DFT results

out-diffusion of B at the tetragonal WSi2(112) surface with Si termination, 1.2 B atoms/nm², from its most stable site 2.15 to 4.3 Å deep to that up to 2.15 Å deep by r2SCAN+rVV10 on rescaled rev-vdW-DF2 geometries (remark: not checked against measurements; a lower route may have been missed; the saddle leads to a state with a displaced host atom) → overall activation barrier Ea (not ZPE-corrected) 0.97 eV